Simulation summary

1. hafnium digermanide (space group P6₂22, hexagonal), (0001) surface, 7.0 Å thick film: GGA-PBEsol (remark: doubtful) electronic density of states near the Fermi level (within about 0.2 eV) 0.726 states/eV per atom
2. Co₃Zn₂Ge₂ (space group R3̄m, rhombohedral): HSE06 hybrid DFT electronic density of states near the Fermi level (within about 0.2 eV) 0.392 states/eV per atom